First-principles data

| crystal | symmetry | theory | remark | result | experiment |
|---|---|---|---|---|---|
| C3BrN | P21/m | r2SCAN+rVV10+SOC | doubtful: it relaxed to a cell whose proportions differ from the given one's by over 8% | directional harmonic mean hole mass ⟨1/m_h*⟩⁻¹ 1.370 mₑ | - |
| SrSiN₂ | Cmce | MS-PBEl | - | directional harmonic mean hole mass ⟨1/m_h*⟩⁻¹ 0.861 mₑ | - |
| Cu₂ZnGeTeSe₃ | P1 | HSE06 | - | directional harmonic mean hole mass ⟨1/m_h*⟩⁻¹ 0.265 mₑ; enthalpy of mixing ΔH_mix from the I-4 end members Cu₂ZnGeTe₄ and Cu₂ZnGeSe₄ 12.21 meV atom⁻¹ | - |
| KCaBN₂ | I-4m2 | EV93 | doubtful | directional harmonic mean hole mass ⟨1/m_h*⟩⁻¹ 3.817 mₑ | - |
| AgZnAsSe4 | I-4 | mTASK | doubtful | directional harmonic mean hole mass ⟨1/m_h*⟩⁻¹ 0.368 mₑ | - |
| ordered WSe₁.₅Te₀.₅ | Imm2 | vdW-DF-C09 | doubtful | directional harmonic mean hole mass ⟨1/m_h*⟩⁻¹ 0.928 mₑ | - |
| Au₃NbSe₂STe | Cm | WC | - | directional harmonic mean hole mass ⟨1/m_h*⟩⁻¹ 0.403 mₑ | - |
| LiScSSe | P3m1 | mBEEF | - | directional harmonic mean hole mass ⟨1/m_h*⟩⁻¹ 0.480 mₑ | - |
| InGa6P5As2 | R3m | rMS-RPBEl | - | directional harmonic mean hole mass ⟨1/m_h*⟩⁻¹ 0.254 mₑ | - |
| ordered Hf₀.₅Zr₀.₅Ta₀.₅Nb₂.₅S₆ | P1 | r²SCAN | doubtful | directional harmonic mean hole mass ⟨1/m_h*⟩⁻¹ 4.817 mₑ | - |
| Ga2Al3As5 | R3m | rev-vdW-DF2 | - | directional harmonic mean hole mass ⟨1/m_h*⟩⁻¹ 0.162 mₑ | - |
| Au₂HgGeS₂Te₂ | C2 | optPBE-vdW | doubtful | directional harmonic mean hole mass ⟨1/m_h*⟩⁻¹ 0.859 mₑ | - |
| PbNb2O6 | C2/m | PBEsol | - | directional harmonic mean hole mass ⟨1/m_h*⟩⁻¹ 0.716 mₑ; Hill shear modulus 44.09 GPa; aggregate Young's modulus Y (VRH) 114.7 GPa; isotropic Poisson ratio (VRH) 0.301; longitudinal wave speed c_L in a polycrystal 5.016 km s⁻¹ | PbNb2O6 (Amm2): Young's modulus = 45 GPa (ceramic, 298 K, longitudinal direction, ultrasonic frequency, approximate), longitudinal speed of sound = 3300 m/s (piezoelectric transducer ceramic) |
| CuAl₂Se₃Br | Cm | LDA+U | doubtful | directional harmonic mean hole mass ⟨1/m_h*⟩⁻¹ 0.802 mₑ | - |
| NaMg₃ZnPAs₂ | Pmm2 | PBEsol | doubtful | directional harmonic mean hole mass ⟨1/m_h*⟩⁻¹ 0.325 mₑ | - |
| BaGaInS4 | P4/nbm | r2SCAN+rVV10 | - | directional harmonic mean hole mass ⟨1/m_h*⟩⁻¹ 1.165 mₑ | - |